Compound; Case; Theory; Remark; Result
Si dangling bond (backed by two Si and one Ge) with N in place of the Si near the interface of HfO2/SiO2 on Si0.75Ge0.25(001) strained to Si; distance into Si0.75Ge0.25 from interface 1: 0.5 Å (upper (001) face of Si0.75Ge0.25, SiO2 overlayer); HSE06; "one site in one model; one charge is only metastable; this method missed its lab check"; "defect transition level (0/-1) above EV of Si0.75Ge0.25 1.00 eV; defect transition level (-1/-2) above EV of Si0.75Ge0.25 1.10 eV"
a Si dangling bond (backed by two Si and one Ge) near the interface of nitrided SiO2 on Si0.75Ge0.25(110) strained to Si; 1.0 Å into the Si0.75Ge0.25 from interface 2; HISS; "one site in one model; one charge is only metastable; the same calculation in HSE06 failed its lab check on Si and SiC"; defect transition level (+1/0) above EV of Si0.75Ge0.25 -0.09 eV
Si vacancy close to the interface of a Si0.75Ge0.25 epilayer pseudomorphically strained to Si(001); depth 7.5 Å in Si (interface 1), site coordinated by 4 Si; HSE06; "one site in one model; one charge is only metastable; this method missed its lab check"; "defect transition level (+2/+1) above EV of Si0.75Ge0.25 -0.17 eV; E_CBM(Si0.75Ge0.25) − ε(+2/+1) 1.09 eV; defect level (+2/+1) above EV of silicon 0.09 eV; EC − Et (+2/+1, Si) 1.04 eV; defect transition level (+1/0) above EV of Si0.75Ge0.25 -0.11 eV; E_CBM(Si0.75Ge0.25) − ε(+1/0) 1.02 eV"